Simulation summary

Within AM05, tetragonal AlFeBi2O6 (P4/mmm, tetragonal) is found to have a magnetic moment per atom of 0.2 Bohr magnetons per atom.
Within BEEF-vdW, Cu2TiSeTe2 (Cmc21) (-0.5% uniaxial strain along [010]) is found to have an atomic volume of 22 Å³/atom.
Within HSE06, tetragonal CuCoY2 (P4/mmm, tetragonal) (remark: not the ground state; doubtful) is found to have a c44 of 36.92 GPa, a Poisson's ratio νH in the Hill approximation of 0.244, a speed of sound (longitudinal, polycrystalline) of 4.396 km/s, a transverse wave speed cT in a polycrystalline solid of 2.557 km/s and a θD from the mean sound velocity of 305.7 K.
Within r²SCAN, tetragonal NbZrN (P4/nmm, tetragonal) is found to have a bulk modulus K of 208 GPa.
Within rev-vdW-DF2, monoclinic Nb2TaS3Se3 (Cm, monoclinic) is found to have a DOS near EF (about ±0.2 eV) of 0.820 states/eV per atom.
Within PBEsol, orthorhombic Au2TlKI4 (I222, orthorhombic) (remark: doubtful) is found to have an average electron effective mass of 0.73 m0.
Within TASK, trigonal RhBaO6I (P312, trigonal) is found to have an average electron effective mass of 1.38 m0.
Within PBEsol, α-diplatinum silicide (under biaxial strain of +2.4% in the (100) plane) is found to have a theoretical bandgap energy of 0.0 eV.